| Compound | Symmetry | Theory | Result |
|---|---|---|---|
| CoHf$_2$N$_2$ | I4/mmm | r²SCAN | cell volume per atom 11.7 A^3/atom |
| t-barium tetrafluorostannate | - | HSE | calculated band-gap energy 4.42 eV |